First-principles data

Task: estimate the r²SCAN on r²SCAN+rVV10 geometries result for a C atom (in C2H5Ga; bonded to 3 H and C) of reacted GaEt3 (split into C2H5Ga (on Pt) and 2 × C2H5 (on Pt)) on bare Pt(111) surface (0.94 nm⁻² coverage) (remark: other products may be lower).
Answer: Bader charge on C in the ground state 0.03 e

Task: estimate the r²SCAN on r²SCAN+rVV10 geometries result for a C atom (in C8H17N2Ni; bonded to 2 N and C) of the adsorbed product of the step O-H* + Ni(iPr-amd)2 → O-Ni(iPr-amd)* + HiPr-amd (iPr-amd = N,N'-diisopropylacetamidinato) on OH-terminated α-cristobalite SiO2(101) bearing 4.9 single Si–OH groups per square nanometer (0.61 nm⁻² coverage) (remark: the product may have lower forms).
Answer: Bader charge on C in the ground state 1.21 e

Task: estimate the r²SCAN on r²SCAN+rVV10 geometries result for a C atom (in C2H5; bonded to 3 H and C) of the adsorbed product of the step GaEt3 → GaEt2* + Et* on pristine (-111) facet of m-HfO2 (0.76 nm⁻² coverage) (remark: the product may have lower forms).
Answer: Bader charge on C in the ground state 0.02 e, Bader charge of C with the core hole (hole charge included) -1.07 e and Bader electrons gained by the adsorbate upon core-hole creation (overestimates the charge transfer) 0.19

Task: estimate the r²SCAN on r²SCAN+rVV10 geometries result for a C atom (in C12H10Co2O6; bonded to O and Co; one of 5 alike) of reacted dicobalt hexacarbonyl tert-butylacetylene (rearranged) on hydroxylated (-111) face of monoclinic-phase ZrO2 bearing 4.5 bridging OH groups per square nanometer (0.75 nm⁻² coverage) (remark: other products may be lower).
Answer: Bader charge on C in the ground state 0.92 e and difference between the highest and lowest initial-state C 1s shifts of like atoms 0.34 eV